B at the Σ13 (431)[-111] symmetric tilt grain boundary in bcc Mo, one solute atom per 1.01 nm² by DFT-PBEsol (remark: only its sign in r2SCAN was checked against measurements) => Rice-Wang change in cleavage work per impurity atom (negative when embrittling), impurity at its minimum-energy site on either cleaved surface 0.37 eV
B at the coincidence interface of Mo(110) with Ti-terminated TiN(111), one solute atom per 0.98 nm², matched at 14:13 surface cells, rotated by 0.8°, TiN strained by 0.2% and -2.7% by DFT-r2SCAN (remark: this method missed its lab check; an idealized interface, with no sites tried inside the TiN) => effect of solute on work of separation, per solute atom, Rice-Wang (positive = cohesion-enhancing, negative = embrittling), TiN-side fracture surface carrying the solute 0.86 eV, ΔW$_{sep}$/A, solute on the TiN fracture surface 0.14 J m⁻²
Ti substituting for Al at the Σ5 (310)[001] symmetric tilt grain boundary in IrAl with the CsCl structure, one solute atom per 0.85 nm² by RPBE (remark: not checked against measurements) => solute-induced change in the work of separation per solute atom in the Rice-Wang model, solute staying where cleavage leaves it (negative = embrittling) 0.51 eV
Co at the coincidence boundary between Ru (0001) and hexagonal wurtzite AlN (000$\bar{1}$) terminated by N, one solute atom per 0.76 nm², matched at 4:3 surface cells, rotated by 30°, AlN strained by 0.5% and 0.5% by DFT-r2SCAN (remark: this method missed its lab check; an idealized interface, with no sites tried inside the AlN; includes a transfer of charge that parted faces wouldn't have) => effect of solute on work of separation, per solute atom, Rice-Wang (positive = cohesion-enhancing, negative = embrittling), AlN-side fracture surface carrying the solute -1.06 eV, ΔW$_{sep}$/A, solute on the AlN fracture surface -0.22 J m⁻²
Mn at the coincidence interface of Cu(111) with N-terminated wurtzite AlN(000-1), one solute atom per 0.72 nm², matched at 13:9 surface cells, rotated by 13.9°, AlN strained by -2.2% and -2.2% by DFT-PBEsol (remark: the same calculation in r2SCAN missed its lab check; an idealized interface, with no sites tried inside the AlN; the fracture surfaces are metastable; the conductor would break within itself first; includes a transfer of charge that parted faces wouldn't have) => effect of solute on work of separation, per solute atom, Rice-Wang (positive = cohesion-enhancing, negative = embrittling), AlN-side fracture surface carrying the solute -2.15 eV
Zr at the Σ5 (310)[001] symmetric tilt grain boundary in fcc Cu, one solute atom per 0.81 nm² by DFT-PBEsol (remark: only its sign in r2SCAN was checked against measurements) => Rice-Wang change in cleavage work per impurity atom (negative when embrittling), impurity at its minimum-energy site on either cleaved surface 1.16 eV
Ag on the Si site at the (112)[1$\bar{1}$0] symmetric tilt grain boundary in C11b MoSi$_2$, one solute atom per 0.82 nm² by RPBE (remark: not checked against measurements; a lower, rearranged form isn't counted) => Rice-Wang change in cleavage work per impurity atom (negative when embrittling), impurity at its minimum-energy site on either cleaved surface -1.08 eV
Mn at the Rh(111)/β-Si$_3$N$_4$(0001) coincidence interface, one solute atom per 1.56 nm², matched at 25:3 surface cells, rotated by 30°, Si3N4 strained by 2% and 2% by RPBE (remark: the same calculation in r2SCAN missed its lab check; an idealized interface, with no sites tried inside the Si3N4; includes a transfer of charge that parted faces wouldn't have) => effect of solute on work of separation, per solute atom, Rice-Wang (positive = cohesion-enhancing, negative = embrittling), Si$_3$N$_4$-side fracture surface carrying the solute 0.62 eV
S_Sc at the Σ5 (210)[001] STGB in L1₂ Al$_3$Sc, one solute atom per 1.12 nm² by RPBE (remark: not checked against measurements; a lower, rearranged form isn't counted) => solute-induced change in the work of separation per solute atom in the Rice-Wang model, solute staying where cleavage leaves it (negative = embrittling) -1.22 eV
S substituting for Co at the coincidence interface of Si-terminated CoSi2(111) with Si-terminated 3C-SiC(111), one solute atom per 1.10 nm², matched at 9:13 surface cells, rotated by 13.9°, SiC strained by 1.5% and 1.5% by DFT-PBEsol (remark: the same calculation in r2SCAN missed its lab check; an idealized interface, with no sites tried inside the SiC) => effect of solute on work of separation, per solute atom, Rice-Wang (positive = cohesion-enhancing, negative = embrittling), CoSi$_2$-side fracture surface carrying the solute -1.61 eV
interstitial F at the Σ3 (111)[1-10] symmetric tilt grain boundary in CsCl-type RuAl, one solute atom per 0.62 nm² by RPBE (remark: not checked against measurements; the fracture surfaces are metastable) => Rice-Wang change in cleavage work per impurity atom (negative when embrittling), impurity at its minimum-energy site on either cleaved surface -2.82 eV
interstitial O at the coincidence interface of Pnma NiSi(010) with Ta-terminated WC-type TaN(0001), one solute atom per 1.42 nm², matched at 5:19 surface cells, rotated by 7.4°, TaN strained by 3.5% and -3% by DFT-r2SCAN (remark: this method missed its lab check; an idealized interface, with no sites tried inside the TaN; the host has moments that may be an artifact; the conductor would break within itself first) => effect of solute on work of separation, per solute atom, Rice-Wang (positive = cohesion-enhancing, negative = embrittling), TaN-side fracture surface carrying the solute -2.47 eV, ΔW$_{sep}$/A, solute on the TaN fracture surface -0.28 J m⁻²
S substituting for Al at the coincidence interface of Al-terminated θ-CuAl2(001) with two sheets of graphene, one solute atom per 1.08 nm², matched at 3:20 surface cells, rotated by 15°, graphene strained by 3.5% and -0.4% by RPBE+D4 (remark: the same calculation in r2SCAN missed its lab check; an idealized interface, with no sites tried inside the graphene) => Rice-Wang strengthening energy per solute atom (negative if embrittling) with the solute on the graphene fracture surface 4.25 eV
S substituting for Si at the coincidence interface of tetragonal MoSi2(110) with Ti(0001), one solute atom per 0.71 nm², matched at 4:9 surface cells, rotated by 0.1°, Ti strained by 2.8% and 2.5% by DFT-r2SCAN (remark: this method missed its lab check; an idealized interface, with no sites tried inside the Ti; a lower structure may exist; a lower, rearranged form isn't counted; the conductor would break within itself first) => effect of solute on work of separation, per solute atom, Rice-Wang (positive = cohesion-enhancing, negative = embrittling), MoSi$_2$-side fracture surface carrying the solute -0.83 eV, ΔW$_{sep}$/A, solute on the MoSi$_2$ fracture surface -0.19 J m⁻²
Ti at the Rh(111)/3C-SiC(111) coincidence interface with Si-terminated SiC, one solute atom per 0.75 nm², matched at 4:3 surface cells, rotated by 30°, SiC strained by 0.7% and 0.7% by DFT-PBEsol (remark: the same calculation in r2SCAN missed its lab check; an idealized interface, with no sites tried inside the SiC; the conductor would break within itself first; includes a transfer of charge that parted faces wouldn't have) => effect of solute on work of separation, per solute atom, Rice-Wang (positive = cohesion-enhancing, negative = embrittling), SiC-side fracture surface carrying the solute 2.26 eV
P substituting for Si at the coincidence interface of Si-terminated CoSi2(111) with two sheets of graphene, one solute atom per 1.10 nm², matched at 3:7 surface cells, rotated by 10.9°, graphene strained by 0.1% and 0.1% by RPBE+D4 (remark: the same calculation in r2SCAN missed its lab check; an idealized interface, with no sites tried inside the graphene) => effect of solute on work of separation, per solute atom, Rice-Wang (positive = cohesion-enhancing, negative = embrittling), CoSi$_2$-side fracture surface carrying the solute 0.02 eV